Calculated properties

HSE06-D3(BJ)//r²SCAN+rVV10 run on β-ZrF₄(100) slab, reaction Zr(TMEDA)* + 4 F* → Zr vacancy + ZrF4(TMEDA)(g) (TMEDA = tetramethylethylenediamine) at a top Zr atom (originally bonded to 6 F), 1.54 nm² slab cell (remark: not checked against measurements) finished: desorption energy of the etch product = 3.11 eV
DD-RSH-CAM run on GaAl₇N₈ (Cm), Bi_Ga, atomically ordered alloy (remark: spin-orbit coupling matters here, and is left out; a charge may not be stable) finished: transition level above valence band (0/-1) = 5.29 eV, transition level below conduction band (0/-1) = 0.69 eV, transition level above valence band (-1/-2) = 5.52 eV, transition level below conduction band (-1/-2) = 0.46 eV
harmonic transition-state theory on RPBE//rev-vdW-DF2 run on the reaction SiCl3I* → SiCl2I* + Cl* on Si-terminated C49-TiSi2(021) (axes a < c < b) (remark: the reactant is unbound in this method, so this means little) finished: log10 of the forward rate constant in s⁻¹ (200 °C) = 3.0, log10 of the forward rate constant in s⁻¹ (300 °C) = 4.7, log10 of the forward rate constant in s⁻¹ (400 °C) = 5.8
r2SCAN run on amorphous oxide with a metal composition of In:Ga:Zn = 5:1:3, Ga atom (bonded to 4 O; 3.62 Å from the defect) at an O vacancy holding one H (charge +1; as H on metal; the missing O was bonded to 2 In, 1 Ga and 1 Zn; nearest metals Ga at 2.0 Å, In at 2.3 Å, In at 2.5 Å, Zn at 2.5 Å and In at 3.4 Å) (remark: not checked against measurements; a learned potential made the glass; without the cell's charged background, about 0.2 eV higher per unit of positive charge; with the core hole its sign may differ) finished: initial-state Ga 1s binding-energy shift (relative to its element's mean in the defect-free film) = -0.07 eV, initial-state Ga 1s binding-energy shift (relative to the same atom without the defect) = -0.38 eV
r2SCAN run on amorphous InGaZnO₄ cooled from the melt at 3 K/ps, O atom (bonded to 1 In, 1 Ga and 1 Zn; to 2 In, 1 Ga and 1 Zn without the defect; 3.13 Å from the defect) at an O vacancy (charge +2; the missing O was bonded to 1 Ga and 2 Zn; nearest metals Ga at 2.0 Å, Zn at 2.1 Å, Zn at 2.7 Å, Ga at 3.1 Å and Ga at 3.1 Å) (remark: such values missed their lab check; a learned potential made the glass; the structure isn't a minimum in HSE06; includes a lasting rearrangement of the glass) finished: quadrupole coupling C_Q of ¹⁷O = -4.06 MHz, field-gradient asymmetry η = 0.79
optB88-vdW//rev-vdW-DF2 run on Ti8C5 (R-3m) (remark: not checked against measurements) finished: energy of formation = -0.80 eV per atom
binary-encounter-Bethe (BEB) theory on Hartree-Fock orbitals with an ωB97M-V threshold run on gaseous RuCl2(CO), name: carbonyldichlororuthenium (remark: not checked against measurements; Hartree-Fock's electronic state may differ from DFT's) finished: total electron-impact ionization cross section at 70 eV = 12.8 Å², total electron-impact ionization cross section at 100 eV = 12.7 Å², total electron-impact ionization cross section at 200 eV = 10.3 Å², total electron-impact ionization cross section at 500 eV = 6.19 Å², total electron-impact ionization cross section at 1000 eV = 3.79 Å²
RPBE run on manganese cluster containing 4 atoms, supported on ruthenium(0001), lowest-energy isomer identified, without surface reaction (remark: the same calculation in r2SCAN+rVV10 missed its lab check) finished: binding energy per atom against isolated adatoms (positive if bound) = 0.11 eV, energy to detach one atom as an isolated adatom = 0.14 eV, binding energy per atom against free atoms (positive if bound) = 3.17 eV, energy to split into adsorbed clusters of 2 and 2 atoms = 0.33 eV
B2GP-PLYP-D3(BJ)//ωB97X-D3(BJ) run on the gas-phase dissociative ionization e⁻ + InMe(NEt2) → In(NEt2)⁺ + CH3 + 2 e⁻ (remark: not checked against measurements) finished: thermochemical threshold energy at 0 K = 7.40 eV
ωB97M-V/SMD//B3LYP-D4 run on the aqueous cleavage of the Hf-O bond of Hf(OH)3-OTi(OH)3 (a cluster model of doped or mixed HfO2) by HCl, 3 further explicit waters, etchant at 1 mol/L, its parts already together, a path on which the metal first binds the new group (remark: this method missed its lab check; includes the metal's uptake of water; the metal may hold too few waters; forms with a further bridge, which can be much lower, were left out) finished: Gibbs energy of the product complex relative to the separated reactants (25 °C) = -44.3 kJ/mol
r²SCAN+rVV10 run on HCHO adsorbed on the amorphous Al₂O₃ surface carrying 7.2 OH per square nanometre, molecular adsorption, coverage 0.90 nm⁻² (remark: one small patch, and a learned potential made the glass; the surface is metastable, as it has a lower form; at best metastable, as a reacted form is lower in r2SCAN+rVV10) finished: shortest bond from adsorbate O to surface Al = 2.02 Å, largest change in C-O bond length on adsorption = 0.020 Å, largest change in C-H bond length on adsorption = -0.011 Å
r²SCAN+rVV10 run on amorphous Si3N4 with 4.3 NH2 and 4.3 NH per nm², reaction [C3H6Cl2Si]H* + RuO4 → [C3H6Cl2Si]ORuO2(OH)* at a full inhibitor layer of trichloro(propyl)silane (bound by Si(nPr)Cl3 + H* → SiC3H7Cl2* + HCl; 2.6 per nm²), less one molecule per cell,, 1.16 nm² cell (remark: not checked against measurements; its edge-sharing tetrahedra may be unusually reactive; one patch of a glass that a learned potential made; the slab has a lower form) finished: reaction energy (from the separated reactants to the adsorbed products) = -1.12 eV